## LaSc4Cu5 (P4/mmm, tetragonal)
r2SCAN results
elastic constant (C11): 125 GPa
elastic constant (C12): 63.7 GPa
elastic constant (C13): 64.6 GPa
elastic constant (C33): 139 GPa
elastic constant (C44): 39.1 GPa
elastic constant (C66): 53.8 GPa

## Ba2OTe (Cmcm, orthorhombic)
r²SCAN+rVV10 results
elastic constant (C11): 77.7 GPa
elastic constant (C12): 39.9 GPa
elastic constant (C13): 19.5 GPa
elastic constant (C22): 62.1 GPa
elastic constant (C23): 20.6 GPa
elastic constant (C33): 55.7 GPa

## Co4Pt5 (I4/mmm, tetragonal)
r2SCAN results
elastic constant (C11): 354 GPa
elastic constant (C12): 128 GPa
elastic constant (C13): 193 GPa
elastic constant (C33): 274 GPa
elastic constant (C44): 127 GPa
elastic constant (C66): 70.6 GPa

## Ca4Al3Sn (Pmm2, orthorhombic)
r2SCAN results
elastic constant (C11): 96.2 GPa
elastic constant (C12): 19.9 GPa
elastic constant (C13): 18.0 GPa
elastic constant (C22): 51.7 GPa
elastic constant (C23): 27.3 GPa
elastic constant (C33): 75.7 GPa

## Pd4CuAg (P4/mmm)
r2SCAN results
elastic constant (C11): 253 GPa
elastic constant (C12): 96.0 GPa
elastic constant (C13): 148 GPa
elastic constant (C33): 195 GPa
elastic constant (C44): 78.6 GPa
elastic constant (C66): 30.2 GPa

## V6WGe (Pm-3)
r2SCAN results
elastic constant (C11): 317 GPa
elastic constant (C12): 148 GPa
elastic constant (C44): 85.2 GPa

## La2IrPdAs2O2 (P-4m2, tetragonal)
r2SCAN results
elastic constant (C11): 177 GPa
elastic constant (C12): 59.3 GPa
elastic constant (C13): 70.3 GPa
elastic constant (C33): 111 GPa
elastic constant (C44): 38.2 GPa
elastic constant (C66): 21.6 GPa

## K2S3O6 (Pnma, orthorhombic)
r2SCAN results
elastic constant (C11): 46.7 GPa
elastic constant (C12): 12.6 GPa
elastic constant (C13): 12.4 GPa
elastic constant (C22): 34.1 GPa
elastic constant (C23): 12.2 GPa
elastic constant (C33): 21.6 GPa

## Pd3PtIn2 (Cmmm, orthorhombic)
r2SCAN results
elastic constant (C11): 206 GPa
elastic constant (C12): 146 GPa
elastic constant (C13): 132 GPa
elastic constant (C22): 195 GPa
elastic constant (C23): 125 GPa
elastic constant (C33): 200 GPa

## Ni3RhGa4 (R3, rhombohedral)
r2SCAN results
elastic constant (C15): -0.7 GPa

## LaCoIr (C2/m, monoclinic)
r2SCAN results
elastic constant (C44): 34.8 GPa
elastic constant (C55): 47.1 GPa
elastic constant (C66): 35.3 GPa
elastic constant (C15): -10.6 GPa
elastic constant (C25): 11.7 GPa
elastic constant (C35): -10.4 GPa

## Fe3PdPt2 (Imma, orthorhombic)
r2SCAN results
elastic constant (C11): 264 GPa
elastic constant (C12): 161 GPa
elastic constant (C13): 181 GPa
elastic constant (C22): 298 GPa
elastic constant (C23): 164 GPa
elastic constant (C33): 266 GPa

## Cs2GeP2 (Ibam, orthorhombic)
r²SCAN+rVV10 results
elastic constant (C11): 32.2 GPa
elastic constant (C12): 13.3 GPa
elastic constant (C13): 9.2 GPa
elastic constant (C22): 40.8 GPa
elastic constant (C23): 6.0 GPa
elastic constant (C33): 83.3 GPa

## HP-(VO)2P2O7
r²SCAN+U results
elastic constant (C11): 229 GPa
elastic constant (C12): 102 GPa
elastic constant (C13): 17.5 GPa
elastic constant (C22): 187 GPa
elastic constant (C23): -7.7 GPa
elastic constant (C33): 107 GPa

## RhCu5 (C2/m, monoclinic)
r2SCAN results
elastic constant (C11): 261 GPa
elastic constant (C12): 162 GPa
elastic constant (C13): 117 GPa
elastic constant (C22): 218 GPa
elastic constant (C23): 153 GPa
elastic constant (C33): 267 GPa

## AgIrF5 (C2/c, monoclinic)
r2SCAN results
elastic constant (C46): 1.8 GPa

## MgCr2S4 (P-3m1, trigonal)
r²SCAN+rVV10 results
elastic constant (C11): 162 GPa
elastic constant (C12): 43.7 GPa
elastic constant (C13): 20.5 GPa
elastic constant (C33): 60.2 GPa
elastic constant (C44): 23.3 GPa
elastic constant (C14): 4.9 GPa

## NpZr3N6 (R-3, rhombohedral)
r2SCAN results
elastic constant (C15): 22.3 GPa

## Ta2Ni2Au (P4/mbm)
r2SCAN results
elastic constant (C11): 331 GPa
elastic constant (C12): 151 GPa
elastic constant (C13): 205 GPa
elastic constant (C33): 293 GPa
elastic constant (C44): 110 GPa
elastic constant (C66): 119 GPa

## Pd12Au3Sb (P4/mmm)
r2SCAN results
elastic constant (C11): 201 GPa
elastic constant (C12): 157 GPa
elastic constant (C13): 157 GPa
elastic constant (C33): 202 GPa
elastic constant (C44): 66.0 GPa
elastic constant (C66): 55.9 GPa

## Sc2C (Fd-3m, cubic)
r2SCAN results
elastic constant (C11): 139 GPa
elastic constant (C12): 64.1 GPa
elastic constant (C44): 74.3 GPa

## Ba6IrPdAg2 (R3, rhombohedral)
r2SCAN results
elastic constant (C11): 30.4 GPa
elastic constant (C12): 17.1 GPa
elastic constant (C13): 17.5 GPa
elastic constant (C33): 27.2 GPa
elastic constant (C44): 10.0 GPa
elastic constant (C14): -1.0 GPa

## AlTiV2O6 (R3, rhombohedral)
r²SCAN+U results
elastic constant (C11): 354 GPa
elastic constant (C12): 161 GPa
elastic constant (C13): 150 GPa
elastic constant (C33): 339 GPa
elastic constant (C44): 84.1 GPa
elastic constant (C14): 4.4 GPa

## ordered Ta1.8Nb0.2O5 (I-4, tetragonal)
r2SCAN results
elastic constant (C11): 302 GPa
elastic constant (C12): 95.2 GPa
elastic constant (C13): 124 GPa
elastic constant (C33): 368 GPa
elastic constant (C44): 51.9 GPa
elastic constant (C66): 106 GPa

## Mg14ZnBi (Amm2, orthorhombic)
r2SCAN results
elastic constant (C44): 17.0 GPa
elastic constant (C55): 15.5 GPa
elastic constant (C66): 16.7 GPa

## La2ScZn3Ga4 (P-4m2)
r2SCAN results
elastic constant (C11): 124 GPa
elastic constant (C12): 46.7 GPa
elastic constant (C13): 53.2 GPa
elastic constant (C33): 116 GPa
elastic constant (C44): 49.3 GPa
elastic constant (C66): 50.1 GPa

## C2H6NI2 (P-1, triclinic)
r²SCAN+rVV10 results
elastic constant (C45): -2.5 GPa
elastic constant (C46): -4.4 GPa
elastic constant (C56): 5.2 GPa

## Mn6CoIr (Cmmm, orthorhombic)
r2SCAN results
elastic constant (C44): 72.0 GPa
elastic constant (C55): 131 GPa
elastic constant (C66): 131 GPa

## Al2SiSe (I-42d, tetragonal)
r2SCAN results
elastic constant (C11): 96.3 GPa
elastic constant (C12): 51.6 GPa
elastic constant (C13): 47.8 GPa
elastic constant (C33): 103 GPa
elastic constant (C44): 45.2 GPa
elastic constant (C66): 48.5 GPa

## NdS2 (P21/c, monoclinic)
r2SCAN results
elastic constant (C46): 2.6 GPa

## HfCoCu (Cmcm, orthorhombic)
r2SCAN results
elastic constant (C11): 245 GPa
elastic constant (C12): 139 GPa
elastic constant (C13): 155 GPa
elastic constant (C22): 251 GPa
elastic constant (C23): 131 GPa
elastic constant (C33): 237 GPa

## MgRhAu (Cm)
r2SCAN results
elastic constant (C44): 75.6 GPa
elastic constant (C55): 40.5 GPa
elastic constant (C66): 74.9 GPa
elastic constant (C15): 28.5 GPa
elastic constant (C25): -0.2 GPa
elastic constant (C35): -21.0 GPa